Calculated properties

Compound  Symmetry  System  Functional  Computed band gap Eg [eV]
ScHI2  #160  -  HSE03  2.7
ordered KAlI0.5Br2.5  #1  with the lattice vectors of K2In2IBr5  M05-2X  4.4